r2SCAN+rVV10 predicts that monoclinic CaLaAuSe3 (space group P21/m) has an EFG Vzz (Ca) of 1.43 ×10²¹ V/m², a calcium electric field gradient (EFG) asymmetry parameter of 0.58, a magnitude of e²qQ/h at the Ca site of 1.41 MHz, a highest Ca NQR frequency of 0.292 MHz, an EFG Vzz (La) of 1.14 ×10²¹ V/m² and a lanthanum electric field gradient (EFG) asymmetry parameter of 0.22.
DFT-r2SCAN gives orthorhombic Ca2Mg3In5 (space group Ibam) a worst-axis ρ0λ of 84.0 ×10⁻¹⁶ Ω m².
DFT-r2SCAN predicts that Ba2DyBiO6 (space group Fm-3m) has a bismuth 6p occupation number per atom of 1.1, a VBM-referenced center of mass of the occupied Bi 6p partial DOS of -3.59 eV, an oxygen 2p occupation number per atom of 5.1 and a VBM-referenced center of mass of the occupied O 2p partial DOS of -1.42 eV.
r2SCAN+rVV10 predicts that Cs2RbBr3 (space group Immm) has an electron effective mass of 0.39 mₑ.
DFT-r2SCAN predicts that orthorhombic VIr5 (space group Cmmm) has a vanadium 3d occupation number per atom of 3.8, an occupied V 3d band center relative to the Fermi level of -2.65 eV, an iridium 5d occupation number per atom of 7.9 and an occupied Ir 5d band center relative to the Fermi level of -3.77 eV.
DFT-r2SCAN gives tetragonal Mg6AuZn (space group I4/mmm) an EFG Vzz (Zn) of -0.61 ×10²¹ V/m², a zinc electric field gradient (EFG) asymmetry parameter of 0.00, a magnitude of e²qQ/h at the Zn site of 1.80 MHz and a highest Zn NQR frequency of 0.540 MHz.
r2SCAN+rVV10 predicts that cubic Sr3AuN (space group Pm-3m) has an average atomic basin volume of strontium from Bader analysis of 21.1 Å3, an average atomic basin volume of gold from Bader analysis of 51.4 Å3 and an average atomic basin volume of nitrogen from Bader analysis of 20.5 Å3.
r2SCAN+rVV10 predicts that tetragonal KAc5S8 (space group I-4) has an E_above_hull of 0.0 meV per atom, an atomization energy per atom of 5.67 eV atom⁻¹, a theoretical density of 6.42 g cm⁻³ and a heat of formation with spin-orbit effects included of -2.473 eV atom⁻¹.